Computed values

crystal  case  method  remark  result
clean Mo(110)  reaction Mo(NtBu)2(NMe2)2 → Mo(NtBu)(NMe2)2* + NtBu* (Mo(NtBu)2(NMe2)2 = bis(tert-butylimido)bis(dimethylamido)molybdenum) at a full inhibitor layer of acetylacetone (enol) (bound by Hacac → C5H7O2* + ½ H2; 3.3 per nm²), less one molecule per cell,, 1.54 nm² surface unit cell, gas-phase pressure of 10 Pa  transition-state theory on r2SCAN+rVV10  not checked against measurements; from a constrained structure, not a true saddle; its electronic state is in doubt; with estimated vibrations  log10 of the prefactor of the reaction from the adsorbed state in s⁻¹ (250 °C) 9.5; log10 of the rate constant of the reaction from the adsorbed state in s⁻¹ (250 °C) -33.5
cubic strontium titanate  In on the Ti site, each chemical potential set to the energy per atom of the pure element  rev-vdW-DF2 with HSE06 band edges  not checked against measurements  formation energy with Fermi level in mid gap 6.30 eV; most stable charge with Fermi level in mid gap -1 e
amorphous HfO2 with 6.7 OH per nm²  reaction O-H* + HfCl4 → O-HfCl3* + HCl at a full inhibitor layer of butylamine (bound by BuNH2 + OH* → C4H10N* + H2O; 4.2 per nm²), 1.19 nm² cell  HSE06-D3(BJ)//r2SCAN+rVV10  not checked against measurements; from a constrained structure, not a true saddle; one patch of a glass that a learned potential made; the top may be a constrained point on the way into the layer  transition-state energy (relative to the separated reactants) -0.51 eV; shift of the transition-state energy by the inhibitor (inhibited less uninhibited surface, each at its best site) 1.26 eV
4H-SiC (P63mc) with In on 2.78% of the C sites (1.3×10²¹ cm⁻³)  periodic array of neutral dopants, site beside 4 Si (hexagonal), at the undoped r2SCAN lattice, site symmetry 3m, no spin-orbit coupling  LAK on r2SCAN geometries  not checked against measurements; another form is close in energy, and other methods may prefer it  theoretical mean energy of the lowest majority-spin impurity band in the gap (above the valence band edge) 1.14 eV; theoretical bottom of the lowest majority-spin impurity band in the gap (above the valence band edge) 0.91 eV; theoretical top of the lowest majority-spin impurity band in the gap (above the valence band edge) 1.28 eV; filling of the lowest majority-spin impurity band in the gap 100 %; share on In of the lowest majority-spin impurity band in the gap 34 %; share on In's neighbors of the lowest majority-spin impurity band in the gap 28 %
gaseous Mo(NH2)  name: amidomolybdenum  ωB97M-V without VV10//ωB97X-D3(BJ)  not checked against measurements; a structure keeps a stray imaginary mode  mean static electronic polarizability 11.2 Å³
dissociation of adsorbed CH3CHCH into adsorbed CH3CCH and H on the Al/Rh-terminated RhAl(110) surface  -  r2SCAN+rVV10//rev-vdW-DF2  not checked against measurements  reaction energy (each species adsorbed separately) -0.56 eV
amorphous Si40C44H60 (SiC:H, [H] = 42 at.%)  reaction Si-CH3 + HF → Si-F + CH4 of one molecule with one Si-CH3 bond, for one 1.85 Å bond chosen for a low-energy transition state, attacked Si bonded to 4 C, leaving C bonded to 3 H and 1 Si at 105°, 111° and 116° to that bond  r2SCAN+rVV10  this method missed its lab check on reaction energies; the glass is a bond-switching model  free energy of reaction (each gas at 1 bar, with the by-product removed to the gas, 25 °C) -1.83 eV; free energy of reaction (each gas at 1 bar, with the by-product removed to the gas, 400 °C) -1.83 eV; free energy of reaction (each gas at 1 bar, with the by-product removed to the gas, 900 °C) -1.80 eV
β-Si3N4(0001) with 6.0 OH/nm² and 6.0 NH/nm²  reaction O-H* + HfCp2Me2 → O-Hf(C5H5)2Me* + CH4 (HfCp2Me2 = bis(cyclopentadienyl)dimethylhafnium), simulation cell cross-section 1.50 nm²  ωB97M-V//r2SCAN+rVV10  not checked against measurements; the slab has a lower form  reaction energy (from the separated reactants to the adsorbed products) -2.77 eV; reaction energy (from the separated reactants to the separated products) -2.55 eV; desorption energy of the gaseous product 0.22 eV